First-principles data

Within LDA, Ta4SiC2As (space group P-6m2) is found to have an average volume per atom of 13.4 A^3/atom.
Within MACE-MPA-0+D3(BJ) (machine-learned potential), Ba2AlO3Br (space group P4/nmm) is found to have an average volume per atom of 18.4 A^3/atom.